DFT results

r2SCAN+rVV10//rev-vdW-DF2 gives Si2H6(ads) on NiSi(111) with Ni/Si termination (remark: the same calculation in rev-vdW-DF2 missed its lab check; some starts fell apart, so it may be short-lived) a surface binding energy of the adsorbate, E_b (negative if bound) of -0.60 eV and a formation energy (reference species: SiH4(g), H2(g)) of -0.48 eV.
r2SCAN+rVV10//rev-vdW-DF2 gives SiClI3/NiSi2(111) (Si-terminated) (remark: the same calculation in rev-vdW-DF2 missed its lab check) a surface binding energy of the adsorbate, E_b (negative if bound) of -0.70 eV and an energy of formation from HCl(g), SiH4(g), HI(g) and H2(g) of -3.56 eV.
r2SCAN+rVV10 predicts that PH3(ads) on surface-fluorinated wurtzite-structure ZnO(10-10) with 11.9 F per 100 Å² (coverage 0.75 per nm², intact) (remark: not checked against measurements; the surface is metastable, as it has a lower form; a bond of the surface opens) has an adsorption energy, negative when adsorption is favourable of -0.83 eV.
r2SCAN+rVV10 gives MeNH2 adsorbed on bare Ru(0001) (coverage 0.99 per nm², intact) (remark: this method missed its lab check) an adsorption energy, negative when adsorption is favourable of -1.52 eV.
rev-vdW-DF2//r2SCAN+rVV10 predicts that GaMe3 adsorbed on bare bixbyite Y2O3(111) (coverage 0.52 per nm², intact) (remark: not checked against measurements) has an adsorption energy, negative when adsorption is favourable of -1.82 eV.
r2SCAN+rVV10 predicts that SiF2 adsorbed on Ir(111), with a quarter layer of O in fcc hollows (2×2) (coverage 0.98 per nm², intact) (remark: not checked against measurements; a bond of the surface opens) has an adsorption energy, negative when adsorption is favourable of -3.98 eV.
r2SCAN+rVV10//rev-vdW-DF2 gives MoF5 on Mo(110) (remark: the same calculation in rev-vdW-DF2 missed its lab check; some starts fell apart, so it may be short-lived) a surface binding energy of the adsorbate, E_b (negative if bound) of -4.52 eV and a formation energy with Mo(s), HF(g) and H2(g) as reference states of -5.37 eV.
r2SCAN+rVV10 predicts that adsorbed AlCl3 on bare Pd(111) (coverage 0.95 per nm², intact) (remark: this method missed its lab check; counts from the monomer, though the vapour can be largely dimers) has an adsorption energy, negative when adsorption is favourable of -2.35 eV.
HSE06-D3//r2SCAN+rVV10 predicts that HI on clean Si(100)-p(2×2) with buckled dimers (coverage 0.85 per nm², intact) (remark: the same calculation in r2SCAN+rVV10 missed its lab check; at best metastable, as a reacted form is lower in r2SCAN+rVV10) has an adsorption energy, negative when adsorption is favourable of -0.35 eV.
RPA@PBEsol//r2SCAN+rVV10 gives Mo(CO)6 adsorbed on bare W(110) (coverage 0.88 per nm², intact) (remark: not checked against measurements; the RPA's k-mesh may be too coarse; at best metastable, as a reacted form is lower in r2SCAN+rVV10) an adsorption energy, negative when adsorption is favourable of -4.21 eV.
r2SCAN+rVV10//rev-vdW-DF2 gives CO-precovered Rh(111) (9.9 CO per nm²) with adsorbed CH3 (1.01 nm² cell) (remark: the same calculation in rev-vdW-DF2 missed its lab check on clean surfaces; the slab's lower magnetic state isn't used) a surface binding energy of the adsorbate, E_b (negative if bound) of -1.64 eV and an adsorption energy penalty vs. the clean surface (positive = weaker binding) of 0.49 eV.
RPA+rSE@PBEsol//r2SCAN+rVV10 gives the CF2 adsorption complex on OH-covered amorphous HfO2, with 6.7 OH groups/nm² (coverage 0.84 per nm², intact) (remark: not checked against measurements; partly dissociated, with a bond stretched by over 18%; one small patch, and a learned potential made the glass; at best metastable, as a reacted form is lower in r2SCAN+rVV10; a bond of the surface opens) an adsorption energy, negative when adsorption is favourable of -1.30 eV.
optB88-vdW//rev-vdW-DF2 gives SiI3N(C(CH3)(NCH(CH3)2))(CH(CH3)2) adsorbed on Si-terminated CoSi2(111) (remark: the same calculation in rev-vdW-DF2 missed its lab check; a lower, chelated state may have been missed) a surface binding energy of the adsorbate, E_b (negative if bound) of -0.62 eV and a formation energy relative to CH4(g), NH3(g), SiH4(g), HI(g) and H2(g) of 3.29 eV.
r2SCAN+rVV10//rev-vdW-DF2 gives MoCl5 adsorbed on the silicon-terminated (112) face of tetragonal MoSi2 already carrying 16.9 silicon adatoms per square nanometer (1.24 nm² cell) (remark: the same calculation in rev-vdW-DF2 missed its lab check on clean surfaces; the surface itself rearranges; the layer rearranges into a lower form than its reference; the layer has a lower arrangement that the search missed) a surface binding energy of the adsorbate, E_b (negative if bound) of -3.83 eV.
rev-vdW-DF2 gives CF2 adsorbed at the bare TiN(111) surface terminated by Ti atoms (coverage 1.08 per nm², intact) (remark: the same calculation in r2SCAN+rVV10 missed its lab check; at best metastable, as a reacted form is lower in r2SCAN+rVV10) an adsorption energy, negative when adsorption is favourable of -3.29 eV.
ωB97M-V//r2SCAN+rVV10 predicts that InEt3 adsorbed on bare amorphous InGaZnO4 (coverage 0.86 per nm², intact) (remark: not checked against measurements; one small patch, and a learned potential made the glass; at best metastable, as a reacted form is lower in r2SCAN+rVV10) has an adsorption energy, negative when adsorption is favourable of -2.02 eV.
rev-vdW-DF2//r2SCAN+rVV10 gives CO adsorbed on monolayer WS2 (freestanding) (coverage 0.72 per nm², intact) (remark: not checked against measurements) an adsorption energy, negative when adsorption is favourable of -0.10 eV.
HSE06-D3//r2SCAN+rVV10 gives HfI4-adsorbed α-cristobalite SiO2 (101) surface, 4.9 single silanol groups/nm² (coverage 0.61 per nm², intact) (remark: the same calculation in r2SCAN+rVV10 missed its lab check) an adsorption energy, negative when adsorption is favourable of -1.32 eV.
RPBE//rev-vdW-DF2 predicts that CH4/Mo3Si(110) (Si-terminated) (remark: the same calculation in rev-vdW-DF2 missed its lab check) has a surface binding energy of the adsorbate, E_b (negative if bound) of 0.09 eV.
vdW-DF2 gives atomic N adsorbed on bare cubic TaN(100), distorted (coverage 0.65 per nm²) (remark: the same calculation in r2SCAN+rVV10 missed its lab check; may be bound too weakly, as the slab may not have reached its lower form; may include a relaxation of the slab itself; the thin slab distorts; the surface is metastable, as it has a lower form; a bond of the surface opens) an adsorption energy, negative when adsorption is favourable of -5.35 eV and a ΔE_ads relative to ½ N2(g) of -0.23 eV.
r2SCAN+rVV10 gives adsorbed TaCl5 on bare Cu(111) (coverage 1.14 per nm², intact) (remark: this method missed its lab check) an adsorption energy, negative when adsorption is favourable of -1.60 eV.
ωB97M-V//r2SCAN+rVV10 gives TaF5 on beta-Si3N4 (0001) having 6.0 NH2/nm² plus 6.0 NH/nm² (coverage 0.67 per nm², intact) (remark: not checked against measurements; counts from the monomer, though the vapour can be largely dimers) an adsorption energy, negative when adsorption is favourable of -1.91 eV.
RPBE-D3//r2SCAN+rVV10 predicts that the BH3/α-Al2O3(0001) adsorption system, fluorinated surface with 15.3 bridging fluorine atoms/nm² (coverage 0.73 per nm², intact) (remark: not checked against measurements; counts from the monomer, though the vapour can be largely dimers) has an adsorption energy, negative when adsorption is favourable of -0.15 eV.
r2SCAN+rVV10 gives atomic O adsorbed on fluorinated bixbyite In2O3(111), with 10.1 F per nm² (coverage 0.56 per nm²) (remark: not checked against measurements; one of several forms of this termination; a bond of the surface opens) an adsorption energy, negative when adsorption is favourable of -1.77 eV and a ΔE_ads relative to ½ O2(g) of 1.06 eV.
RPA+rSE@PBEsol//r2SCAN+rVV10 predicts that adsorbed SiH4 on a bare β-Ga2O3 (010) surface (coverage 0.73 per nm², intact) (remark: not checked against measurements; partly dissociated, with a bond stretched by over 18%; the surface is metastable, as it has a lower form; at best metastable, as a reacted form is lower in r2SCAN+rVV10) has an adsorption energy, negative when adsorption is favourable of -1.21 eV.
r2SCAN+rVV10 gives RuCp2 adsorbed on bare Cu2O(111) (coverage 0.81 per nm², intact) (remark: not checked against measurements) an adsorption energy, negative when adsorption is favourable of -1.19 eV.
r2SCAN+rVV10//rev-vdW-DF2 gives H2O adsorbed on the Al-terminated (110) surface of γ-TiAl (remark: the same calculation in rev-vdW-DF2 missed its lab check; the slab's lower magnetic state isn't used) a surface binding energy of the adsorbate, E_b (negative if bound) of -0.64 eV.
RPBE-D3//r2SCAN+rVV10 predicts that Hf(NMe2)4 adsorbed on Ge(100)-(2×1), with one H on each dimer atom (coverage 0.78 per nm², intact) (remark: not checked against measurements) has an adsorption energy, negative when adsorption is favourable of -0.65 eV.
optB88-vdW//rev-vdW-DF2 predicts that CH3OH adsorbed on Al-terminated Al3Ti(110) (remark: the same calculation in rev-vdW-DF2 missed its lab check) has a surface binding energy of the adsorbate, E_b (negative if bound) of -0.71 eV and a formation energy relative to CH4(g), H2O(g) and H2(g) of 0.44 eV.
HSE06-D3//r2SCAN+rVV10 gives SiH4 on GaN(0001) where each top Ga atom carries either OH (three in four) or H2O (one in four) (coverage 0.95 per nm², intact) (remark: not checked against measurements; the slab has an unscreened polarization field; the surface is metastable, as it has a lower form; at best metastable, as a reacted form is lower in r2SCAN+rVV10) an adsorption energy, negative when adsorption is favourable of -0.24 eV.
r2SCAN+rVV10 gives iPrOH adsorbed on bare monoclinic ZrO2(-111) (coverage 0.75 per nm², intact) an adsorption energy, negative when adsorption is favourable of -1.56 eV.
HSE06-D3//r2SCAN+rVV10 predicts that SiH2Cl2/fluorinated rutile-SnO2(110) (F_t 4.7 nm⁻², F_br 4.7 nm⁻²) (coverage 0.78 per nm², intact) (remark: not checked against measurements; depends on the slab's thickness; at best metastable, as a reacted form is lower in r2SCAN+rVV10) has an adsorption energy, negative when adsorption is favourable of -0.42 eV.